Simulation summary

- tetragonal K3Zn2F7 (space group I4/mmm, #139), +1.6% isotropic strain within the (100) plane: PET-MAD-S 1.6 (machine-learned potential) strain energy 2.636 meV per atom, half-trace of the in-plane stress tensor (compression negative) 1.789 GPa
- triclinic ZnGa2STe2Se (space group P1, #1), -0.8% isotropic strain within the (100) plane: rev-vdW-DF2 strain energy 0.773 meV per atom, half-trace of the in-plane stress tensor (compression negative) -0.572 GPa
- Ag, (111)-plane biaxial strain: +3%, cell clamped out of plane: EAM (force field) strain energy 20.97 meV per atom, half-trace of the in-plane stress tensor (compression negative) 5.989 GPa
- trigonal RbCaSbI6 (space group P312, #149), +1.5% isotropic strain within the (0001) plane: SG4 strain energy 0.989 meV per atom, half-trace of the in-plane stress tensor (compression negative) 0.219 GPa
- h-BN (space group P63/mmc, #194), applied [11-20]–[1-100] shear of +4.5%: r2SCAN+rVV10 strain energy 20.25 meV per atom, τ 16.32 GPa
- zinc-blende CdTe (space group F-43m), +1.12% shear strain between [001] and [110]: DFT-r2SCAN strain energy 0.274 meV per atom, τ 0.222 GPa
- wurtzite BP (space group P63mc), -3.6% uniaxial strain along [0001]: MACE-MPA-0 (machine-learned potential) strain energy 17.06 meV per atom, uniaxial stress σ (positive in tension) -12.98 GPa
- Li2Ga2Se3Te (space group C2), -2% biaxial strain in the (010) plane: DFT-r2SCAN strain energy 3.692 meV per atom, half-trace of the in-plane stress tensor (compression negative) -1.220 GPa
- Ir2SnPb3 (space group Pn-3m), +1.5% shear strain between [001] and [110]: r2SCANh strain energy 0.686 meV per atom, τ 0.649 GPa
- tetragonal Pt2Cu5Ni (space group I4/mmm, #139), +1% isotropic strain within the (100) plane: HSEsol strain energy 2.259 meV per atom, half-trace of the in-plane stress tensor (compression negative) 2.946 GPa
- tetragonal CaSn2S3 (space group I4/mmm, #139), +1.5% [100] uniaxial strain, lateral dimensions fixed: vdW-DF3-opt2 strain energy 1.557 meV per atom, uniaxial stress σ (positive in tension) 1.506 GPa
- ScGaAlN3 (space group Imm2), -3% biaxial strain in the (001) plane, other dimensions held: DFT-r2SCAN strain energy 35.22 meV per atom, half-trace of the in-plane stress tensor (compression negative) -20.21 GPa
- Se2S (space group C2), +1% biaxial strain in the (010) plane, other dimensions held: r2SCAN+rVV10 (remark: doubtful: it relaxed to a cell whose proportions differ from the given one's by over 8%) strain energy 1.252 meV per atom, half-trace of the in-plane stress tensor (compression negative) 0.747 GPa
- SbO2At (space group Cmcm), +2% biaxial strain in the (001) plane, other dimensions held: rVV10 strain energy 7.757 meV per atom, half-trace of the in-plane stress tensor (compression negative) 2.721 GPa
- rhombohedral Sr2AsI (space group R-3m, #166), +3% [1-100] uniaxial strain, lateral dimensions fixed: CHGNet 0.3.0+D3(BJ) (machine-learned potential) strain energy 4.316 meV per atom, uniaxial stress σ (positive in tension) 1.301 GPa
- Ba4N2HBr (space group R-3m), -1.5% biaxial strain in the (0001) plane: DFT-r2SCAN strain energy 2.987 meV per atom, half-trace of the in-plane stress tensor (compression negative) -1.215 GPa
- cubic Mg6GeO8 (space group Fm-3m, #225), -3% isotropic strain within the (001) plane: DFT-PBEsol strain energy 18.62 meV per atom, half-trace of the in-plane stress tensor (compression negative) -10.44 GPa
- weberite-type La3TaO7, +1% [100] uniaxial strain, lateral dimensions fixed: N12 strain energy 0.910 meV per atom, uniaxial stress σ (positive in tension) 2.474 GPa
- RbLiSnCl6 (space group P312), +0.8% biaxial strain in the (0001) plane: DFT-r2SCAN strain energy 0.346 meV per atom, half-trace of the in-plane stress tensor (compression negative) 0.224 GPa
- orthorhombic CuInSSe (space group I212121, #24), [001] axis strained uniaxially by -1.5%: r2SCAN+SOC strain energy 0.683 meV per atom, uniaxial stress σ (positive in tension) -0.626 GPa
- trigonal CsZnBiF6 (space group P312, #149), -0.5% isotropic strain within the (10-10) plane: DFT-r2SCAN strain energy 0.070 meV per atom, half-trace of the in-plane stress tensor (compression negative) -0.107 GPa
- triclinic GaB4As3PSb (space group P1, #1), [100] axis strained uniaxially by -1.6%: DFT-PBEsol strain energy 2.297 meV per atom, uniaxial stress σ (positive in tension) -2.951 GPa
- trigonal GaAl5N6 (space group P3m1, #156), [0001] axis strained uniaxially by -3%: PBEsol+D3(BJ) strain energy 12.49 meV per atom, uniaxial stress σ (positive in tension) -12.42 GPa
- tetragonal CuAgZnGeS4 (space group I-4, #82), applied [110]–[001] shear of +1.12%: vdW-DF2 strain energy 0.259 meV per atom, τ 0.329 GPa